Na(110) on VC(110) (rock salt structure) by r²SCAN+rVV10 => interfacial cleavage energy 1.62 J m-2, work of adhesion (capped at twice the metal surface energy) 0.53 J m-2, angle of contact 0 deg
cubic AlAs (100) covered by cubic GaAs (100), lattice match 2 by r²SCAN+rVV10 => interfacial separation energy per unit area 2.59 J m-2